Compound	Method	Result
HfO<sub>2</sub>(10-1) [P2<sub>1</sub>/c] covered by CoSi<sub>2</sub>(111) [Fm-3m]	r2SCAN+rVV10	minimum atom–atom distance between film and substrate 1.69 Å; interfacial dipole 1.52 eV
P213 RhSi(100) on P42/mnm ZnF2(100)	r2SCAN+rVV10	minimum atom–atom distance between film and substrate 1.69 Å; interfacial dipole -1.31 eV
Cs<sub>2</sub>HgO<sub>2</sub>(001) [I4/mmm] covered by PrCd(100) [Pm-3m]	r2SCAN+rVV10	minimum atom–atom distance between film and substrate 2.18 Å; interfacial dipole 1.39 eV
ScNbO<sub>4</sub>(110) [P2/c] covered by SiO<sub>2</sub>(001) [P4<sub>1</sub>2<sub>1</sub>2], coincidence cell 2	r2SCAN+rVV10	minimum atom–atom distance between film and substrate 1.63 Å
Te(10-10) [P3<sub>1</sub>21] covered by Pt(111) [Fm-3m]	r2SCAN+rVV10	minimum atom–atom distance between film and substrate 2.55 Å; interfacial dipole 1.23 eV
ZnGa<sub>2</sub>O<sub>4</sub>(100) [Fd-3m] covered by ZnSe(100) [F-43m], coincidence cell 2	r2SCAN+rVV10	minimum atom–atom distance between film and substrate 1.96 Å
ZrSi<sub>2</sub>(010) [Cmcm] covered by TaS<sub>2</sub>(0001) [P6<sub>3</sub>/mmc], coincidence cell 4	r2SCAN+rVV10	minimum atom–atom distance between film and substrate 2.52 Å
CaZrO<sub>3</sub>(010) [Pnma] covered by Al(100) [Fm-3m]	r2SCAN+rVV10	minimum atom–atom distance between film and substrate 1.85 Å; interfacial dipole 1.59 eV
Al<sub>2</sub>O<sub>3</sub>(0001) [R-3c] covered by Ir(111) [Fm-3m]	r2SCAN+rVV10	minimum atom–atom distance between film and substrate 2.46 Å; interfacial dipole 1.81 eV
CdF<sub>2</sub>(110) [Fm-3m] covered by RuO<sub>2</sub>(110) [P4<sub>2</sub>/mnm], coincidence cell 2	r2SCAN+rVV10	minimum atom–atom distance between film and substrate 2.06 Å; interfacial dipole 1.26 eV
BAs(110) [F-43m] covered by Ru(10-11) [P6<sub>3</sub>/mmc]	r2SCAN+rVV10	minimum atom–atom distance between film and substrate 2.09 Å; interfacial dipole 0.102 eV
Mg<sub>2</sub>SiO<sub>4</sub>(100) [Pnma] covered by Co(10-10) [P6<sub>3</sub>/mmc]	r2SCAN+rVV10	minimum atom–atom distance between film and substrate 2.02 Å; interfacial dipole 2.08 eV
SrWO<sub>4</sub>(101) [I4<sub>1</sub>/a] covered by RuO<sub>2</sub>(101) [P4<sub>2</sub>/mnm]	r2SCAN+rVV10	minimum atom–atom distance between film and substrate 2.32 Å; interfacial dipole 1.73 eV
Ba<sub>2</sub>ZnSb<sub>2</sub>(010) [Ibam] covered by Al(111) [Fm-3m]	r2SCAN+rVV10	minimum atom–atom distance between film and substrate 2.81 Å; interfacial dipole 1.53 eV
MgO(100) [Fm-3m] covered by ZrS(001) [P4/nmm]	r2SCAN+rVV10	minimum atom–atom distance between film and substrate 2.87 Å; interfacial dipole 0.337 eV
Cmcm SrSn(010) on C2/m HgCdO2(11-1)	r2SCAN+rVV10	minimum atom–atom distance between film and substrate 2.41 Å; interfacial dipole -1.89 eV